{"formula": "W₄Os₈Ga₃Sn", "sg": "No. 139", "xc": "DFT-r2SCAN", "remark": "doubtful: it includes the strain energy of another functional's geometry", "excess enthalpy over a mechanical mixture of P4/mmm WOs₂Ga and P4/mmm WOs₂Sn [meV atom⁻¹]": 30.42}
{"formula": "Hf₂AlB₆", "case": "(101̄0)-cut slab, ~9 Å thick ({11-20} of the parent hexagonal lattice)", "xc": "WC+SOC", "work function Φ [eV]": 4.3}
{"formula": "HfTa₃C₂As₂ (112̄0) surface", "sg": "No. 156", "case": "8.3 Å slab", "xc": "PET-OMat-S (machine-learned potential)", "surface formation energy [J/m^2]": 2.1}
{"formula": "chalcopyrite silver aluminium selenide", "case": "Zn_Ag center, 1-in-10 replacement", "xc": "DFT-PBEsol", "ΔE_sub [eV]": 0.6}